Calculated properties

Q: What does PBEsol give for Ni₈CN [No. 123] (no spin)?
A: The average DOS within approximately ±0.2 eV of the Fermi level is 1.700 states/eV per atom.

Task: estimate the GFN1-xTB (tight binding) result for Ge₇C [No. 146].
Answer: average DOS within approximately ±0.2 eV of the Fermi level 0.174 states/eV per atom, isotropic shear modulus μ (Hill approximation) 34.13 GPa, aggregate Young's modulus Y (VRH) 88.58 GPa, single-crystal elastic constant C11 122.1 GPa, single-crystal elastic constant C12 51.52 GPa and single-crystal elastic constant C13 49.57 GPa

Task: estimate the PBE result for ZrNb₂MoN₄ [No. 8] (+2% biaxial strain in the (100) plane).
Answer: average DOS within approximately ±0.2 eV of the Fermi level 0.384 states/eV per atom, ΔE vs. the undeformed cell 13.67 meV atom⁻¹ and mean biaxial stress (tension positive) 9.041 GPa

Q: What does r2SCAN+rVV10 give for VPt₂Se₆ [No. 164]?
A: The average DOS within approximately ±0.2 eV of the Fermi level is 0.388 states/eV per atom, the spin polarization P close to the Fermi level is 64.96 % and the largest atomic spin magnetic moment is 1.704 Bohr magnetons.

Q: What does LAK give for RuNbO₄ [No. 65] (+2.4% biaxial strain in the (100) plane, other dimensions held)?
A: The average DOS within approximately ±0.2 eV of the Fermi level is 0.318 states/eV per atom, the spin polarization P close to the Fermi level is -71.50 % and the largest atomic spin magnetic moment is 0.823 Bohr magnetons.

Task: estimate the PBE result for Ti2CSn [P63/mmc] (on the lattice of Hf2CSn).
Answer: average DOS within approximately ±0.2 eV of the Fermi level 0.652 states/eV per atom

Q: What does LAK give for YGa2 [P6/mmm] (-1.5% uniaxial strain along [0001])?
A: The average DOS within approximately ±0.2 eV of the Fermi level is 0.380 states/eV per atom, the average Fermi velocity is 6.856 10⁵ m/s, the ΔE vs. the undeformed cell is 2.231 meV atom⁻¹ and the uniaxial stress (tension positive) is -1.976 GPa.

Task: estimate the LDA result for Ti2CoCu [P21/m].
Answer: average DOS within approximately ±0.2 eV of the Fermi level 1.007 states/eV per atom

Q: What does PBE give for BaAu₄P₂ [No. 166]?
A: The average DOS within approximately ±0.2 eV of the Fermi level is 0.228 states/eV per atom.

In the lab, Fe (Fm-3m) shows an ordered moment of 0.7 μB (γ, for Fe, neutron diffraction).
Task: estimate the LDA result for fcc Fe (remark: not the ground state).
Answer: average DOS within approximately ±0.2 eV of the Fermi level 1.562 states/eV per atom, average Fermi velocity 3.888 10⁵ m/s and largest atomic spin magnetic moment 0.000 Bohr magnetons

Q: What does rSCAN give for LiIrAl2 [Fm-3m]?
A: The average DOS within approximately ±0.2 eV of the Fermi level is 0.371 states/eV per atom and the average Fermi velocity is 8.138 10⁵ m/s.

Q: What does r2SCAN give for Pb₂HgSn₂Te₅ [No. 99] (at 4 GPa)?
A: The average DOS within approximately ±0.2 eV of the Fermi level is 0.263 states/eV per atom.